Fr3TeSe (space group P3), Cl substituting for Se, 1 in 6 by PBEsol (remark: doubtful) -> net spin magnetization integrated over the cell 0.198 μ_B, largest local magnetic moment (spin contribution) 0.039 μ_B
stishovite (SiO2), Ir incorporated on the Si sublattice, site fraction 1/16 by optB86b-vdW -> net spin magnetization integrated over the cell 0.999 μ_B, largest local magnetic moment (spin contribution) 0.593 μ_B
Tl4PbTe3 (space group I4/mcm, No. 140), Sb incorporated on the Te sublattice (10-fold site), Sb doping level: 16.7% by vdW-DF-C09 (remark: doubtful) -> net spin magnetization integrated over the cell 0.379 μ_B, largest local magnetic moment (spin contribution) 0.158 μ_B
SnTiO3 (space group Pm, No. 6), Bi incorporated on the Sn sublattice, site fraction 1/6 by LDA (remark: doubtful) -> net spin magnetization integrated over the cell 0.000 μ_B, largest local magnetic moment (spin contribution) 0.000 μ_B
CrPd9Ag2 (space group P4/mmm), Ti substituting for Cr, 1 in 4 by PBEsol (remark: not the ground state; doubtful) -> net spin magnetization integrated over the cell 8.514 μ_B
Nb6Mn3O11 (space group P-3m1, No. 164), neutral Nb vacancy, calculated in a cell of 40 atoms by r²SCAN (remark: not the ground state) -> net spin magnetization integrated over the cell 29 μ_B, largest local magnetic moment (spin contribution) 4.353 μ_B
CsAgZrF6 (space group P312), neutral Cs vacancy, 54-atom cell by r2SCAN+D3(BJ)-ATM -> net spin magnetization integrated over the cell 1 μ_B, largest local magnetic moment (spin contribution) 0.129 μ_B
Hf2FePtSb2 (space group I-42d), neutral Fe-on-Sb antisite, 24-atom cell by PBEsol (remark: doubtful) -> net spin magnetization integrated over the cell 3 μ_B